We ran PBE+U on sodium nickel indium fluoride (NaNiInF₆) in P321, no. 150 and found that its largest atomic spin magnetic moment is 1.850 Bohr magnetons.
When Ni4GeSi3 in Pm (+3% biaxial strain in the (001) plane, other dimensions held) is calculated with DFT (PBEsol), the density of states within about 0.2 eV of the Fermi energy is 0.286 states/eV per atom.
We ran SevenNet-l3i5 (machine-learned potential) on anti-Ruddlesden-Popper Sr4Sb2O in I4/mmm and found that its E_f is -1.6 eV per atom.
We ran DFT (PBE) on an isolated sheet of indium(II) sulfide (using the InSe cell parameters) and found that its ⟨d_NN⟩ is 2.589 angstrom, its separation of the outermost nuclei along the surface normal is 5.004 angstrom and its average nearest-neighbor distance at the 3-coordinate S site is 2.589 angstrom.
We ran SevenNet-l3i5 (machine-learned potential) on epsilon-Cu₃Sn in Pmmn, no. 59 (+2.4% equibiaxial strain in (001)) and found that its E_strained − E_unstrained is 4.458 meV/atom and its direction-averaged in-plane stress σ_ip (positive for tension) is 2.002 GPa.
When NaLiTa2O6 in R3 (+1.5% uniaxial strain along [0001]) is calculated with DFT (PBE), the cell volume per atom is 12 Å³/atom.
When alpha-quartz-type boron orthophosphate (+3% biaxial strain parallel to (0001), zero out-of-plane strain) is calculated with HSE06@PBE, the calculated band-gap energy is 8.9 eV.
When C₆SiSn₅ in P31m, no. 157 is calculated with AM05 (remark: doubtful: it includes the strain energy of another functional's geometry), the E_f is 0.6 eV per atom.
When barium lanthanum protactinium oxide (Ba₂LaPaO₆) in Fm3̄m, no. 225 is calculated with MACE-MPA-0 (machine-learned potential), the lowest Γ-point phonon frequency excluding acoustic modes (imaginary reported as negative) is -169.6 1/cm.
We ran DFT (PBE) on cadmium chromium oxide (Cd₂CrO₄) in I4/mmm, no. 139 (under 10 GPa) and found that its volume strain ε_V is -5.527 %.
We ran MS2 on lutetium gallium aluminum sulfide (LuGa₂AlS₆) in R3, no. 146 and found that its conduction-band effective mass is 0.24 m_0.
When CdO₄SiZn in Imma, no. 74 is calculated with SevenNet-0 (machine-learned potential), the isotropic shear modulus μ (Hill approximation) is 58.93 GPa and the E_VRH is 155.9 GPa.